Task: estimate the r²SCAN+rVV10 result for the band of the Hf-N stretch of NH2 bonded to Hf (one mode per cell) at the reacting site before the step N-Hf(NH2)(NEtMe)2* + NH3 → N-Hf(NH2)2(NEtMe)* + HNEtMe (earlier: Hf(NEtMe)4 binds at N-H and loses NEtMe as HNEtMe, then NH3 replaces the grafted group's NEtMe with NH2, releasing HNEtMe) on β-Si3N4(0001) with 6.0 NH2 and 6.0 NH per nm² (1.5 nm² cell) (remark: less sure, as it couples to atoms that were held).
Answer: participation of the named motion in the band 64 %

Q: What does r²SCAN+rVV10 give for the band of the bend of OH bonded to Hf (mixed with the torsion of OH bonded to Hf; one mode per cell) at the reacting site after the step O-HfBr3* + H2O → O-HfBr2(OH)* + HBr (earlier: HfBr4 binds at O-H and loses Br as HBr) on SiO2(101) (α-cristobalite, 4.9 single silanols/nm²) (supercell cross-section 1.6 nm²) (remark: the product may have lower forms; less sure, as it couples to atoms that were held)?
A: The participation of the named motion in the band is 35 %.